## Au$_2$K$_2$GeSe$_4$, (010)-oriented film, around 10 Å in thickness, indices relative to the ordered structure's axes, outermost Se exchanged for S
GGA-PBE results
calculated bandgap: 1.5 eV

## Sc2AlGaO6 (R3)
GGA-PBE results
calculated bandgap: 4.4 eV